an O vacancy with added Cl near the interface of amorphous HfO2 on amorphous SiO2, 0.3 Å into the amorphous HfO2 from interface 1; HISS (remark: one site in one model; the same calculation in HSE06 missed its lab check); transition level above valence band of amorphous HfO2 (+1/-1): 4.49 eV
V_O defect in the interface region of a-HfO2 on a-Al2O3, d = 0.9 Å from interface 1 into a-HfO2, first shell 1 Al / 2 Hf; r²SCAN (remark: one site in one model; a metastable level in HSE06; the defect moves or rebonds away from this site; a nearby site is lower; a lower state of another sort isn't counted; not converged with the cell's size; a lower structure may be missing; the same calculation in HSE06 missed its lab check); transition level above valence band of amorphous HfO2 (+2/+1): 4.09 eV